formula, space group, functional, remark, energy of mixing from Ta2C and Zr2C in the P-3m1 structure [meV/atom]
Zr₅Ta₃C₄, #8, r²SCAN, doubtful: the cell and its end members may not have kept one structure, 53.05